DFT results

[r²SCAN] ZnCuO2 (No. 99): mean Fermi velocity = 5.488 10⁵ m/s
[PBE+D3] AuCu3-type LaBi3 (remark: doubtful): mean Fermi velocity = 8.424 10⁵ m/s
[GGA-PBE] WSi2 (P6/mmm) (remark: doubtful): mean Fermi velocity = 7.414 10⁵ m/s
[r²SCAN] CoAgAl (No. 107), ε_[001] = +0.8%, uniaxial: mean Fermi velocity = 4.690 10⁵ m/s
[GGA-PBE] Pt: mean Fermi velocity = 4.140 10⁵ m/s, shear modulus (Hill average) = 54.36 GPa, Young's modulus (Hill average) = 152.2 GPa, energy relative to the hcp structure = -57.77 meV/atom, Poisson's ratio (Hill average) = 0.400, longitudinal speed of sound in a polycrystal = 3.957 km/s [measured: shear modulus = 60.9 GPa (fcc, 298 K, annealed), Young's modulus = 170 GPa (fcc), Poisson's ratio = 0.387 (polycrystal, 291 K, pure, cast), longitudinal speed of sound = 3.96 km/s (polycrystal, 293 K)]
[LDA] B2 IrAl (Pm-3m), at 1.5 GPa: mean Fermi velocity = 4.487 10⁵ m/s
[PW91] Hf2SiGe (No. 47) (remark: doubtful): mean Fermi velocity = 4.465 10⁵ m/s
[LDA] MoSiC2 (No. 156): mean Fermi velocity = 3.767 10⁵ m/s
[GGA-PBE] TiFe (Pm-3m), +2.4% biaxial strain in the (001) plane: mean Fermi velocity = 4.129 10⁵ m/s, energy relative to the unstrained cell = 19.68 meV/atom, mean in-plane stress, positive in tension = 9.695 GPa
[rSCAN] Pt2ZnAg (No. 123), -3% (001) biaxial strain, out-of-plane dimension fixed (remark: doubtful): mean Fermi velocity = 6.079 10⁵ m/s
[GGA-PBE] Pb2Al (No. 139) (remark: doubtful): mean Fermi velocity = 9.008 10⁵ m/s
[LDA] Mg2Pb (No. 164) (remark: doubtful): mean Fermi velocity = 10.42 10⁵ m/s
[r²SCAN] Pb3Sn (No. 115) (remark: doubtful): mean Fermi velocity = 7.053 10⁵ m/s
[GGA-PBEsol] TiCd (No. 129) (remark: doubtful): mean Fermi velocity = 3.548 10⁵ m/s
[LDA] NiCu (No. 141): mean Fermi velocity = 2.010 10⁵ m/s
[WC] hcp Ir (No. 194), under biaxial strain of -3% in the (11-20) plane (remark: doubtful): mean Fermi velocity = 4.996 10⁵ m/s
[GGA-PBEsol] EuTe (No. 225): mean Fermi velocity = 1.557 10⁵ m/s, largest spin moment on one atom = 6.597 μB [measured: ordered moment = 6.94 μB (NaCl type, for Eu, extrapolated to 0 K)]
[AM05] AgAuCuIn (No. 156) (remark: doubtful): mean Fermi velocity = 10.51 10⁵ m/s
[PBE+D3(BJ)] CuScAsCl (No. 160), at the lattice parameters of CuAlAsCl (remark: doubtful): mean Fermi velocity = 2.893 10⁵ m/s
[LAK] MgPd3 (No. 65) (remark: doubtful): mean Fermi velocity = 4.336 10⁵ m/s
[LAK] HgGeN2 (No. 187), at the lattice parameters of HgSiN2: mean Fermi velocity = 3.831 10⁵ m/s
[RPBE] TaCo2Ag (Fm-3m): mean Fermi velocity = 3.178 10⁵ m/s
[LDA] Ag2CdTl (No. 25), ε_[100] = -3%, uniaxial (remark: doubtful): mean Fermi velocity = 9.383 10⁵ m/s
[r2SCAN+D3(BJ)] TlInNP (No. 160), external pressure of 3 GPa (remark: doubtful): mean Fermi velocity = 3.636 10⁵ m/s
[rSCAN] CoCuSnBi (No. 156) (remark: doubtful): mean Fermi velocity = 5.161 10⁵ m/s
[GGA-PBE] AgTiS2 (No. 160), at the lattice parameters of AgZrS2: mean Fermi velocity = 2.190 10⁵ m/s, largest spin moment on one atom = 0.654 μB
[PBE+D3(BJ)] TiS2 (No. 164), +2.25% uniaxial deformation along [11-20], cell otherwise fixed: mean Fermi velocity = 3.094 10⁵ m/s, energy relative to the unstrained cell = 3.575 meV/atom, uniaxial stress, positive in tension = 3.119 GPa
[LDA] Te (No. 221), under biaxial strain of -2.4% in the (001) plane: mean Fermi velocity = 15.38 10⁵ m/s
[PBE+D3(BJ)] BiI (No. 221): mean Fermi velocity = 8.072 10⁵ m/s, energy relative to the C2/m structure = 477.1 meV/atom
[WC] simple cubic Si (remark: doubtful): mean Fermi velocity = 13.33 10⁵ m/s
[LDA] Mo3Co (No. 65): mean Fermi velocity = 4.360 10⁵ m/s
[revPBE] NiAg (Cmmm): mean Fermi velocity = 3.244 10⁵ m/s, largest spin moment on one atom = 0.293 μB